crystal & space group & system & functional & result \\
\hline
Nd6 O20 P4 Pb1 & P-1, #2 & - & HSE06 & density 5.87 g/cm³ \\
B2 O4 Pb1 & Pbcn, #60 & - & r2SCAN & volume 12.5 Å³ per atom \\
As2 Br9 Rb3 & P-3m1, #164 & S-for-Br substitution (S_{Br}) & the study of a defect (r2SCAN+rVV10, against HSE06's band edges, with one trapped carrier's self-interaction removed) & defect's formation energy in mid-gap, under the growth that favours it 0.43 eV; peak of the defect's emission 0.71 eV; defect's classical barrier to capture 0.12 eV \\
B2 PdAl & Pm-3m & - & r2SCAN & volume 14.2 Å³ per atom \\
Ca1 Te2 Th1 & P4/mmm, #123 & - & r2SCAN+rVV10 & bulk modulus 65 GPa \\
Ru5 Ta3 & Pbam, #55 & - & r2SCAN & density 14.29 g/cm³; energy above competing phases -47 meV/atom; cohesive energy 7.32 eV/atom; states at Fermi level 0.34 per eV per atom \\
Hf3InN & Pm-3m & - & r2SCAN & net moment 0.00 μB per atom \\
Al2 C3 Ta4 & P-3m1, #164 & - & r2SCAN & volume 13.4 Å³ per atom \\
Al9 Ir3 La2 & Cmcm, #63 & (010) surface plane & r2SCAN & surface energy 1.61 J/m² \\
C1 N1 Ta1 W1 & Cm, #8 & - & r2SCAN & energy of formation -0.68 eV per atom \\
Al2 O4 Pb1 & Ama2, #40 & - & r2SCAN & electronic permittivity by r2SCAN 3.55 \\
Cr1 Cu1 Mn1 O4 & Imma, #74 & - & r2SCAN+U & net moment 0.86 μB per atom \\